Simulation summary

K3LiNb4O12 (potassium lithium niobium oxide) (R3m) by MACE-MPA-0 (machine-learned potential) => highest zone-centre vibration of the computed cell 868.4 cm⁻¹, energy of mixing from LiNbO3 and KNbO3 in the R3c structure 26.44 meV/atom
WSeS, sheet by GFN1-xTB (tight binding) => highest zone-centre vibration of the computed cell 421.8 cm⁻¹
ordered Al0.5Ga1.5O3 (R3) by PBEsol => highest zone-centre vibration of the computed cell 686.5 cm⁻¹, energy of mixing from Al2O3 and Ga2O3 in the R-3c structure 4.730 meV/atom
ordered Mg0.5Zn0.5O (P4/mmm) by PBE => highest zone-centre vibration of the computed cell 483.6 cm⁻¹, energy of mixing from ZnO and MgO in the Fm-3m structure -5.248 meV/atom
GeHf3Sn2N8 (Pm) by PET-OMat-S+D3(BJ) (machine-learned potential) => highest zone-centre vibration of the computed cell 832.5 cm⁻¹
Y2ScAl2In3N8 (Cmm2) by PET-OMAD-S (machine-learned potential) => highest zone-centre vibration of the computed cell 697.5 cm⁻¹
Cd3ZnS4 (P-43m) by PET-MAD-S 1.6+D3(BJ) (machine-learned potential) => highest zone-centre vibration of the computed cell 313.7 cm⁻¹
Li2InGaO4 (lithium indium gallium oxide) (P-3m1) by MACE-MPA-0 (machine-learned potential) => highest zone-centre vibration of the computed cell 844.9 cm⁻¹
Zn2SnGeP4 (I-4) by CHGNet 0.3.0 (machine-learned potential) => highest zone-centre vibration of the computed cell 267.0 cm⁻¹, energy of mixing from ZnSnP2 and ZnGeP2 in the I-42d structure -4.005 meV/atom
Au3MgZn2 (P-3m1) by SevenNet-l3i5 (machine-learned potential) => highest zone-centre vibration of the computed cell 247.7 cm⁻¹, energy of mixing from AuZn and AuMg in the Pm-3m structure -9.852 meV/atom
AlBN2 (Amm2) by vdW-DF => highest zone-centre vibration of the computed cell 1308 cm⁻¹
rock-salt SnSe (Fm-3m) by AM05 => highest zone-centre vibration of the computed cell 85.68 cm⁻¹
NaAuCu2Hg2I8 (F222) by MACE-MPA-0 (machine-learned potential) => highest zone-centre vibration of the computed cell 172.6 cm⁻¹, energy of mixing from AuCuHgI4 and NaCuHgI4 in the P222 structure 2.984 meV/atom
Ge2BiSbSe5 (Cm) by SevenNet-0 (machine-learned potential) => highest zone-centre vibration of the computed cell 174.5 cm⁻¹
aluminium arsenide by LAK => highest zone-centre vibration of the computed cell 392.8 cm⁻¹
Al5InN6 (P31m) by r2SCAN => highest zone-centre vibration of the computed cell 775.0 cm⁻¹, energy of mixing from AlN and InN in the P63mc structure 22.06 meV/atom